First-principles data

Formula	Space group	System	Theory	Result	lab value
SrB<sub>2</sub>S<sub>4</sub>	R-3	As at the S position (As<sub>S</sub>) (2-fold site), substituted fraction x = 1/24	HSE12s	calculated largest gap near E<sub>F</sub> 1.679 eV; calculated energy separation between the highest filled and lowest empty states 1.359 eV; net magnetic moment of the simulation cell (spin only) 1 Bohr magnetons; largest local magnetic moment (spin contribution) 0.228 Bohr magnetons	-
Ca3Al2P4	C2/c	Pb substituting for Al, 1 in 8	HSE06	calculated largest gap near E<sub>F</sub> 0.759 eV; calculated energy separation between the highest filled and lowest empty states 0.494 eV; net magnetic moment of the simulation cell (spin only) 1 Bohr magnetons; largest local magnetic moment (spin contribution) 0.120 Bohr magnetons	-
NaAgC<sub>2</sub>	P4/mmm	neutral Ag-on-Na antisite (Ag<sub>Na</sub>), supercell of 32 atoms	PBEsol	calculated largest gap near E<sub>F</sub> 0.512 eV; calculated energy separation between the highest filled and lowest empty states 0.512 eV	-
LaLuCu<sub>2</sub>O<sub>2</sub>Se<sub>2</sub>	P4mm	-	HSE06	calculated largest gap near E<sub>F</sub> 2.129 eV; calculated energy separation between the highest filled and lowest empty states 2.129 eV	-
zinc-blende HgSe	F-43m	-	r2SCANh	calculated largest gap near E<sub>F</sub> 0.264 eV; calculated energy separation between the highest filled and lowest empty states 0.264 eV	band gap 0.0 eV (zero-gap material)
GaAl<sub>4</sub>B<sub>3</sub>N<sub>8</sub>	Cm	neutral Ga-on-Al antisite (Ga<sub>Al</sub>) (site 4 of 4), supercell of 32 atoms	ωB97X	calculated largest gap near E<sub>F</sub> 11.01 eV; calculated energy separation between the highest filled and lowest empty states 11.01 eV	-
ordered Mg<sub>0.4</sub>Cd<sub>0.6</sub>S<sub>0.6</sub>Se<sub>0.4</sub>	Imm2	Cl at the S position (Cl<sub>S</sub>) (site 2 of 3), substituted fraction x = 1/9	HSE06	calculated largest gap near E<sub>F</sub> 1.925 eV; calculated energy separation between the highest filled and lowest empty states 0.000 eV	-
ordered Cd<sub>0.4</sub>Zn<sub>0.6</sub>S<sub>0.6</sub>Se<sub>0.4</sub>	Cm	neutral S vacancy (V<sub>S</sub>) (next to 4 Zn), supercell of 30 atoms	HSE06	calculated largest gap near E<sub>F</sub> 1.895 eV; calculated energy separation between the highest filled and lowest empty states 1.895 eV	-